Simulation summary

At the GGA-PBEsol level, In3Al2As2P3 (Imm2) (remark: without LO-TO splitting) shows a top zone-centre optical mode of 407 cm-1.
At the DD-PBE0 level, BaCaPd2O6 (Amm2) shows a calculated minimum direct band gap of 1.554 eV.
At the HSE06 level, NaFeO6Br (P312) (on the lattice of NaFeO6I) shows a mean NN distance of 1.884 angstrom and an avg. NN distance at the Br site (6 neighbors) of 1.793 angstrom.
According to SevenNet-0+D3(BJ) (machine-learned potential), Be₂Se₄TeZn₃ (R3m) has a lowest optical phonon frequency at Γ (imaginary shown as negative) of 36.44 cm-1.
According to MACE-MPA-0 (machine-learned potential), AuGaTe2 (I-42d) (+3.6% uniaxial strain along [110], other dimensions held) has an elastic strain energy of 8.333 meV/atom and a stress along the uniaxial loading direction (positive for tension) of 2.317 GPa.
According to SevenNet-0+D3(BJ) (machine-learned potential), OSb₂Sr₄ (I4mm) (+1% uniaxial strain along [001]) (remark: doubtful) has a mean atomic volume of 30 A^3/atom.
At the r²SCAN level, Al₄AsNP₂ (Pmm2) shows a mean atomic volume of 18 A^3/atom.
At the r²SCAN level, Al₅As₄In₂P₃ (R3m) shows a calculated minimum direct band gap of 1.520 eV.
At the GGA-PBEsol level, O₆PbTa₂ (P4/mmm) shows a mean atomic volume of 14 A^3/atom.
At the MACE-MPA-0 (machine-learned potential) level, Lu3ScB8 (P6/mmm) (+2% biaxial strain in the (11-20) plane) shows a mean atomic volume of 11 A^3/atom.
According to r²SCAN, Y3ScO6 (R-3) (-2% uniaxial strain along [11-20]) has a mean atomic volume of 14 A^3/atom.
At the r²SCAN level, Cu₃NbRu₃Ta (P4mm) shows a lowest optical phonon frequency at Γ (imaginary shown as negative) of 98.29 cm-1.